Simulation summary

Crystal, Symmetry, Case, Method, Remark, Result
gas-phase ion-pair formation e⁻ + AlH(NEtMe) → Al(NEtMe)⁺ + H⁻ + e⁻, -, -, r2SCAN-D4//ωB97X-D3(BJ), not checked against measurements, thermochemical threshold energy at 0 K 8.93 eV
reaction Al(acac)(CH3)2* → Al(acac)(CH3)* + CH3* on Mo(111), -, acac: acetylacetonate, RPBE//rev-vdW-DF2, this method puts whole depositions too far uphill, reaction energy (each species adsorbed separately) -0.51 eV
zinc-blende AlP, F-43m, "B on P's site, charge -2, no free-carrier scattering, 1e20 defects/cm³", PBEsol (partly with r2SCAN force constants) + T-matrix and Boltzmann transport, the same calculation in r2SCAN missed its lab check on dopants that give free carriers; the defect's scattering is probably a little low, lattice thermal conductivity at 300 K (free paths limited by boundaries to 20 nm) 10.5 W/(m K); lattice thermal conductivity at 300 K (free paths limited by boundaries to 100 nm) 23.3 W/(m K); lattice thermal conductivity at 300 K (free paths limited by boundaries to 1000 nm) 45.2 W/(m K)
gallium-doped SiGe (F-43m) with a dopant concentration of 8.7×10²⁰ atoms/cm³ (3.7% of the silicon replaced), -, "atomically ordered alloy, neutral dopants on a regular lattice, r2SCAN cell of the dopant-free crystal, SOC off", LAK on r2SCAN geometries, not checked against measurements, "dopant scattering potential for holes (rms matrix element times cell volume, between states 0.65 Å⁻¹ apart and 0.43 eV from the band edge) 49 eV Å³"
clean Cu(111), -, "reaction [C2HN3]H* + RuO4 → [C2HN3]ORuO2(OH)* at a full inhibitor layer of 1,2,4-triazole (bound by triazole → C2H2N3* + ½ H2; 5.4 per nm²), 1.48 nm² of surface per supercell", r2SCAN+rVV10, not checked against measurements, reaction energy (from the separated reactants to the adsorbed products) -2.05 eV
the reaction CH3C(C)CCH* → CH3CC* + CHC* on Ru(0001), -, -, rev-vdW-DF2, this method missed its lab check, activation barrier from the adsorbed reactant 1.25 eV
"iPrOH adsorbed on amorphous Si2N2O with 1.7 NH2, 3.4 OH and 3.4 NH per nm²", -, "coverage 0.85 per nm², intact", r2SCAN+rVV10, "not checked against measurements; one small patch, and a learned potential made the glass; the surface is metastable, as it has a lower form", adsorption energy (negative if bound) -0.98 eV
reaction CH3C(CH2)CH3* → CH3C(CH2)CH2* + H* on Al-terminated RuAl(100) precovered with 1.9 tmm per nm², -, "1.07 nm² cell, tmm: trimethylenemethane", harmonic transition-state theory on r2SCAN+rVV10//rev-vdW-DF2, the same calculation in rev-vdW-DF2 missed its lab check on clean surfaces' barriers, "log10 of the forward rate constant in s⁻¹ (200 °C) 2.6; log10 of the forward rate constant in s⁻¹ (300 °C) 4.4; log10 of the forward rate constant in s⁻¹ (400 °C) 5.7; log10 of the backward rate constant in s⁻¹ (300 °C, per site at unit coverages) 0.4"
amorphous 2:1:1 indium-gallium-zinc oxide, -, "13 O atoms (those within 4 Å of the defect) at interstitial H (charge -1; as H on metal; nearest metals In at 1.8 Å, Ga at 2.4 Å, In at 2.6 Å, In at 3.2 Å and Zn at 3.4 Å)", DFT-r2SCAN, "not checked against measurements; a learned potential made the glass; usually not the lowest form at this charge; includes a lasting rearrangement of the glass; without the cell's charged background, about 0.2 eV higher per unit of positive charge", mean initial-state O 1s binding-energy shift (relative to the same atoms without the defect) 0.01 eV
sapphire (aluminum(III) oxide), -, "C–H defect pair (C_O–H_i), charge +3, C1 symmetry, atom: the defect's H, with 1 C and 1 Al as neighbours", DFT-r2SCAN, -, "single-atom (Einstein) wavenumber (stiffest axis, with all other atoms held) 3209 cm-1; single-atom (Einstein) wavenumber (middle axis, with all other atoms held) 1552 cm-1; single-atom (Einstein) wavenumber (softest axis, with all other atoms held) 1218 cm-1"
(2×1) reconstruction of clean Si(001), -, "band of the rock of SiH3 bonded to Sn (2 modes per cell) at the reacting site after the step SiH4(g) → SiH3* + H* (at the two atoms of one dimer (bare Si and bare Sn)), computational cell 2.4 nm² in area", r2SCAN+rVV10, "not checked against measurements; this method's intensities are noisy on Si and Ge, and weak ones by twofold or more; the product may have lower forms", "infrared intensity (per cell, field normal to the surface) 1.6 km/mol"
AlH(CH3)* on γ-TiAl(110) with Al termination, -, -, rev-vdW-DF2, this method missed its lab check, formation energy (against Al(s) and CH4(g)) -0.30 eV
the reaction Ir(C2H4)2(Cp)* + H* → Ir(C2H4)2* + CpH* on Ir(211), -, -, harmonic transition-state theory on optB88-vdW//rev-vdW-DF2, "the same calculation in rev-vdW-DF2 missed its lab check on barriers; the path may rise further; a lower path, on which other bonds change too, may exist; only an estimate, as no saddle converged", "log10 of the forward rate constant in s⁻¹ (200 °C, per site at unit coverages) 2.0; log10 of the forward rate constant in s⁻¹ (300 °C, per site at unit coverages) 4.0; log10 of the forward rate constant in s⁻¹ (400 °C, per site at unit coverages) 5.5; log10 of the backward rate constant in s⁻¹ (300 °C, per site at unit coverages) -12.3"
α-cristobalite SiO2(101) with 4.9 single silanols per nm², -, "V atom (in Cl2OV; bonded to O and 2 Cl, and to O of the surface) of the adsorbed product of the step O-H* + VOCl3 → O-VOCl2* + HCl, coverage 0.61 per nm²", HSE06 ΔSCF on r2SCAN+rVV10 geometries, "its lab check passed, but had no case like this; its calibration, in a metal, may not carry over; the product may have lower forms; less sure, as electrons probably drifted into a level that the hole pulls down; less sure for a transition metal in a compound", "core-level V 2p3/2 binding energy (from the vacuum level of the adsorbate-free surface, calibrated to one measured line) 523.93 eV"
the reactant complex of the gas-phase protolysis MoF5 + HCl → MoClF4 + HF, -, doublet, ωB97X-D3(BJ), -, entropy at 298 K and 1 bar relative to the separated reactants -128.7 J/(mol K); total Hirshfeld charge on the first reactant's atoms -0.21 e; net spin population on the first reactant's atoms 0.99
regular Si-O bond near the interface of orthorhombic Hf0.5Zr0.5O2(100) on amorphous SiO2, -, "0.6 Å into the amorphous SiO2 from interface 1, total charge 0, reaction: among the atoms of Si-O + HF, a step that breaks Hf-O, Hf-O, Si-O, Si-F and O-H and forms Hf-O, Hf-O, Si-F, Si-O and O-H", DFT-HSE06, one path at one site in one model; may include a change elsewhere in the stack; not checked against measurements, energy of the initial state relative to the neutral site alone and HF in the gas -0.88 eV; energy of the final state relative to the neutral site alone and HF in the gas 1.07 eV